DFT results

At the transition-state theory on PBEsol with r²SCAN+rVV10's prefactor level, a single Nb adatom at a B step (with a triangular microfacet) of Ir(111) (remark: the same calculation in r2SCAN+rVV10 missed its lab check on barriers) shows a periphery-diffusion hopping rate per path along the foot of the step at 25 °C of 0.64 s⁻¹, a periphery-diffusion hopping rate per path along the foot of the step at 100 °C of 200 s⁻¹, a periphery-diffusion hopping rate per path along the foot of the step at 250 °C of 140000 s⁻¹ and a periphery-diffusion hopping rate per path along the foot of the step at 400 °C of 5.5e+06 s⁻¹. According to transition-state theory on RPBE with r²SCAN+rVV10's prefactor, a Nb monomer at a close-packed step on Cu(100) (remark: the same calculation in r2SCAN+rVV10 missed its lab check on barriers; the adatom is metastable, as it's lower once it enters or rearranges the surface; functionals disagree on its spin) has a periphery-diffusion hopping rate per path along the foot of the step at 25 °C of 2e+07 s⁻¹, a periphery-diffusion hopping rate per path along the foot of the step at 100 °C of 2.1e+08 s⁻¹, a periphery-diffusion hopping rate per path along the foot of the step at 250 °C of 3.1e+09 s⁻¹ and a periphery-diffusion hopping rate per path along the foot of the step at 400 °C of 1.4e+10 s⁻¹. At the transition-state theory on RPBE with r²SCAN+rVV10's prefactor level, a Zn monomer at a close-packed step on Al(100) (remark: the same calculation in r2SCAN+rVV10 missed its lab check on barriers) shows a periphery-diffusion hopping rate per path along the foot of the step at 25 °C of 8.5e+07 s⁻¹, a periphery-diffusion hopping rate per path along the foot of the step at 100 °C of 7.6e+08 s⁻¹, a periphery-diffusion hopping rate per path along the foot of the step at 250 °C of 9.2e+09 s⁻¹ and a periphery-diffusion hopping rate per path along the foot of the step at 400 °C of 3.7e+10 s⁻¹. At the transition-state theory on RPBE level, a single Zn adatom at a close-packed step of fcc Co(100) (remark: the same calculation in r2SCAN+rVV10 missed its lab check on barriers) shows a periphery-diffusion hopping rate per path along the foot of the step at 25 °C of 3.8e+08 s⁻¹, a periphery-diffusion hopping rate per path along the foot of the step at 100 °C of 2.3e+09 s⁻¹, a periphery-diffusion hopping rate per path along the foot of the step at 250 °C of 1.8e+10 s⁻¹ and a periphery-diffusion hopping rate per path along the foot of the step at 400 °C of 5.6e+10 s⁻¹. According to transition-state theory on r²SCAN+rVV10, a Zn monomer at a close-packed step on Ag(100) (remark: this method missed its lab check on barriers) has a periphery-diffusion hopping rate per path along the foot of the step at 25 °C of 1e+07 s⁻¹, a periphery-diffusion hopping rate per path along the foot of the step at 100 °C of 1.4e+08 s⁻¹, a periphery-diffusion hopping rate per path along the foot of the step at 250 °C of 2.5e+09 s⁻¹ and a periphery-diffusion hopping rate per path along the foot of the step at 400 °C of 1.3e+10 s⁻¹. At the transition-state theory on RPBE with PBEsol's prefactor level, a single Pd adatom at a triangular-microfacet step edge (B step) on the (111) face of Rh (remark: the same calculation in r2SCAN+rVV10 missed its lab check on barriers) shows a periphery-diffusion hopping rate per path along the foot of the step at 25 °C of 5500 s⁻¹, a periphery-diffusion hopping rate per path along the foot of the step at 100 °C of 280000 s⁻¹, a periphery-diffusion hopping rate per path along the foot of the step at 250 °C of 2.6e+07 s⁻¹ and a periphery-diffusion hopping rate per path along the foot of the step at 400 °C of 3.1e+08 s⁻¹. At the transition-state theory on PBEsol level, a single Ag adatom at a triangular-microfacet step edge (B step) on the (0001) face of Ti (remark: the same calculation in r2SCAN+rVV10 missed its lab check on barriers) shows a periphery-diffusion hopping rate per path along the foot of the step at 25 °C of 7e+08 s⁻¹, a periphery-diffusion hopping rate per path along the foot of the step at 100 °C of 3.1e+09 s⁻¹, a periphery-diffusion hopping rate per path along the foot of the step at 250 °C of 1.7e+10 s⁻¹ and a periphery-diffusion hopping rate per path along the foot of the step at 400 °C of 4.5e+10 s⁻¹. At the transition-state theory on r²SCAN+rVV10 with PBEsol's prefactor level, a lone Sn adatom at a square-microfaceted A step on Pd(111) (remark: this method missed its lab check on barriers; the slab's magnetism may be an artefact) shows a periphery-diffusion hopping rate per path along the foot of the step at 25 °C of 820000 s⁻¹, a periphery-diffusion hopping rate per path along the foot of the step at 100 °C of 1.7e+07 s⁻¹, a periphery-diffusion hopping rate per path along the foot of the step at 250 °C of 5.3e+08 s⁻¹ and a periphery-diffusion hopping rate per path along the foot of the step at 400 °C of 3.6e+09 s⁻¹. At the transition-state theory on RPBE with r²SCAN+rVV10's prefactor level, a single Ag adatom at a triangular-microfacet step edge (B step) on the (0001) face of Mg (remark: the same calculation in r2SCAN+rVV10 missed its lab check on barriers; the adatom is metastable, as it's lower once it enters or rearranges the surface) shows a periphery-diffusion hopping rate per path along the foot of the step at 25 °C of 2.1e+08 s⁻¹, a periphery-diffusion hopping rate per path along the foot of the step at 100 °C of 1.2e+09 s⁻¹, a periphery-diffusion hopping rate per path along the foot of the step at 250 °C of 9.4e+09 s⁻¹ and a periphery-diffusion hopping rate per path along the foot of the step at 400 °C of 2.9e+10 s⁻¹.